DFT results

## Ga27Sb26N (space group P1, triclinic)
the study of doping limits (r2SCAN, against HSE06's band edges) results
E_C − E_F at the n-type doping limit: 0.57 eV
E_F − E_V at the p-type doping limit: 0.27 eV

## ordered CuIn0.5Ga0.5Te2 (space group I-4, tetragonal)
the study of doping limits (r2SCAN+rVV10, against HSE06's band edges) results
E_C − E_F at the n-type doping limit: 0.593 eV
E_F − E_V at the p-type doping limit: -0.34 eV

## ordered CuInSe0.5S1.5 (space group C2, monoclinic)
the study of doping limits (r2SCAN, against HSE06's band edges) results
E_C − E_F at the n-type doping limit: -0.23 eV
E_F − E_V at the p-type doping limit: -0.15 eV

## ordered Mg0.8Cd0.2Te (space group P3m1, trigonal)
the study of doping limits (r2SCAN+rVV10, against HSE06's band edges) results
E_C − E_F at the n-type doping limit: 0.21 eV

## CaMg2As2 (space group P-3m1, trigonal)
the study of doping limits (r2SCAN+rVV10, against HSE06's band edges) results
E_C − E_F at the n-type doping limit: -0.19 eV
E_F − E_V at the p-type doping limit: -0.48 eV

## Sn2As2Se5 (space group P-3m1, trigonal)
the study of doping limits (r2SCAN+rVV10, against HSE06's band edges) results
E_C − E_F at the n-type doping limit: 0.95 eV
E_F − E_V at the p-type doping limit: 0.30 eV

## spinel CdIn2O4 (space group Fd-3m)
the study of doping limits (r2SCAN, against HSE06's band edges) results
E_C − E_F at the n-type doping limit: -1.41 eV
E_F − E_V at the p-type doping limit: 1.86 eV

## K2MgS2 (space group Ibam, orthorhombic)
the study of doping limits (r2SCAN, against HSE06's band edges) results
E_C − E_F at the n-type doping limit: -0.05 eV
E_F − E_V at the p-type doping limit: 0.21 eV

## Cu2HgSnTe2Se2 (space group C2, monoclinic)
the study of doping limits (r2SCAN, against HSE06's band edges) results
E_C − E_F at the n-type doping limit: -0.12 eV
E_F − E_V at the p-type doping limit: -0.01 eV

## Li3LuP2 (space group P-3m1, trigonal)
the study of doping limits (r2SCAN+rVV10, against HSE06's band edges) results
E_C − E_F at the n-type doping limit: -0.36 eV
E_F − E_V at the p-type doping limit: -0.93 eV

## BaCuSiTe3 (space group Pc)
the study of doping limits (r2SCAN, against HSE06's band edges) results
E_C − E_F at the n-type doping limit: 1.45 eV
E_F − E_V at the p-type doping limit: 0.24 eV

## Ca5Si2N6 (space group C2/c, monoclinic)
the study of doping limits (r2SCAN, against HSE06's band edges) results
E_C − E_F at the n-type doping limit: 0.07 eV
E_F − E_V at the p-type doping limit: 0.26 eV